Computed values

We ran r²SCAN+rVV10 on Nb_{V} in K2NiF4-type Sr2VO4 (1/5 substitution) and found that its density of states within about 0.4 eV of the Fermi level is 0.150 states/eV per atom, its spin polarisation near the Fermi level is 95.52 %, its net spin moment of the cell is 5 μB and its largest spin moment on one atom is 1.000 μB.
When Nb3V2Tl in Cmmm is calculated with optB88-vdW, the density of states within about 0.4 eV of the Fermi level is 0.977 states/eV per atom.
When Al_{W}[0] in Ti4WAl2C3 in R3m (40-atom simulation cell) is calculated with r²SCAN+SOC, the density of states within about 0.4 eV of the Fermi level is 0.338 states/eV per atom.
We ran DFT (r2SCAN) on Hf_{Ca} in ordered Sr0.75Ca0.25Zn in P4/mmm (1/4 substitution) and found that its density of states within about 0.4 eV of the Fermi level is 0.656 states/eV per atom.
When vanadium on the Ta site (site 1 of 3) in tantalum diselenide in P-6m2 (1/12 substitution) is calculated with rVV10, the density of states within about 0.4 eV of the Fermi level is 0.626 states/eV per atom, the spin polarisation near the Fermi level is -2.31 %, the net spin moment of the cell is 3.633 μB and the largest spin moment on one atom is 1.455 μB.
When YHfIr2 in P4/mmm is calculated with GAM, the density of states within about 0.4 eV of the Fermi level is 0.624 states/eV per atom.
We ran hybrid DFT (HSE06) on Sb_{P} in Sr3MgP in Pm-3m (1/8 substitution) and found that its density of states within about 0.4 eV of the Fermi level is 0.699 states/eV per atom.
We ran DFT-PBEsol on Mg_{Ge} in germanium-I (1/54 substitution) and found that its density of states within about 0.4 eV of the Fermi level is 0.116 states/eV per atom.
We ran hybrid DFT (HSE06) on Ga substituting for Pt (site 2 of 5) in Pt5Cu7 in P3m1 (20% Ga) and found that its density of states within about 0.4 eV of the Fermi level is 0.318 states/eV per atom.
We ran GAM on Pt_{Fe} (site 1 of 4) in Fe13Ge3 in Pm-3m (1/26 substitution) and found that its density of states within about 0.4 eV of the Fermi level is 0.776 states/eV per atom, its spin polarisation near the Fermi level is -51.05 %, its net spin moment of the cell is 61.69 μB and its largest spin moment on one atom is 2.707 μB.
We ran optPBE-vdW on Th2Al2C3 in Pnnm and found that its density of states within about 0.4 eV of the Fermi level is 0.169 states/eV per atom.
We ran DFT (r2SCAN) on Co2Fe3Ni3 in P4mm and found that its density of states within about 0.4 eV of the Fermi level is 0.769 states/eV per atom, its spin polarisation near the Fermi level is -64.56 % and its largest spin moment on one atom is 3.002 μB.